rev-vdW-DF2 predicts that an ordered monolayer of the thiol C12H10S (R-SH → RS* + ½ H2, R = biphenyl-4-yl) on clean Al(111) (molecules packed at 3.63 per nm², 1 to a cell) (remark: not checked against measurements) has a work function Φ of the uncoated substrate of 4.25 eV.

r²SCAN+rVV10 on rev-vdW-DF2 geometries gives an ordered monolayer of the amine C4H11N (R-NH2 → RNH2*, R = butyl) on clean Ag(111) (molecules packed at 3.97 per nm², 2 to a cell) (remark: not checked against measurements) a work function Φ of the uncoated substrate of 4.55 eV.

BEEF-vdW on rev-vdW-DF2 geometries gives an ordered monolayer of the carboxylic acid C5H10O2 (R-COOH → RCOO* + ½ H2, R = butyl) on clean Cu(110) (molecules packed at 4.46 per nm², 2 to a cell) (remark: not checked against measurements) a work function Φ of the uncoated substrate of 4.65 eV.

optB88-vdW on rev-vdW-DF2 geometries gives an ordered monolayer of the carboxylic acid C7H6O2 (R-COOH → RCOO* + ½ H2, R = phenyl) on clean Ir(111) (molecules packed at 5.24 per nm², 2 to a cell) (remark: not checked against measurements; noisy by about 0.05 eV) a work function Φ of the uncoated substrate of 5.78 eV.

optB88-vdW on rev-vdW-DF2 geometries predicts that an ordered monolayer of the carboxylic acid C9H18O2 (R-COOH → RCOO* + ½ H2, R = octyl) on clean Ru(101̄0) (molecules packed at 4.36 per nm², 1 to a cell) (remark: not checked against measurements; noisy by about 0.05 eV) has a work function Φ of the uncoated substrate of 5.05 eV.

optB88-vdW on rev-vdW-DF2 geometries predicts that an ordered monolayer of the carboxylic acid C12H25NO2 (R-COOH → RCOO* + ½ H2, R = 11-aminoundecyl) on bare Pt(111) (3.75 molecules per nm², 1 per cell) (remark: not checked against measurements; noisy by about 0.05 eV) has a work function Φ of the uncoated substrate of 6.00 eV.

rev-vdW-DF2 predicts that an ordered monolayer of the carboxylic acid C12H24O2 (R-COOH → RCOO* + ½ H2, R = undecyl) on clean Ta(110) (molecules packed at 5.21 per nm², 2 to a cell) (remark: not checked against measurements) has a work function Φ of the uncoated substrate of 5.02 eV.

optB88-vdW on rev-vdW-DF2 geometries gives an ordered monolayer of the carboxylic acid C5H10O2 (R-COOH → RCOO* + ½ H2, R = butyl) on clean RuAl(110) surface (molecules packed at 3.19 per nm², 2 to a cell) (remark: not checked against measurements; r2SCAN+rVV10's magnetism here may be an artefact; noisy by about 0.05 eV) a work function Φ of the uncoated substrate of 4.92 eV.

r²SCAN+rVV10 on rev-vdW-DF2 geometries gives an ordered monolayer of the carboxylic acid C5H10O2 (R-COOH → RCOO* + ½ H2, R = butyl) on clean Ti(0001) (molecules packed at 3.85 per nm², 2 to a cell) (remark: not checked against measurements; r2SCAN+rVV10's magnetism here may be an artefact) a work function Φ of the uncoated substrate of 4.62 eV.

optB88-vdW on rev-vdW-DF2 geometries gives an ordered monolayer of the carboxylic acid C7H5F9O2 (R-COOH → RCOO* + ½ H2, R = 1H,1H,2H,2H-perfluorohexyl) on bare Rh(111) (3.22 molecules per nm², 2 per cell) (remark: not checked against measurements; noisy by about 0.05 eV) a work function Φ of the uncoated substrate of 5.47 eV.

optB88-vdW on rev-vdW-DF2 geometries gives an ordered monolayer of the phosphonic acid C10H6F17O3P (R-PO(OH)2 → RPO3* + H2, R = 1H,1H,2H,2H-perfluorodecyl) on clean Au(111) (molecules packed at 3.43 per nm², 1 to a cell) (remark: not checked against measurements; noisy by about 0.05 eV; without the herringbone reconstruction) a work function Φ of the uncoated substrate of 5.49 eV.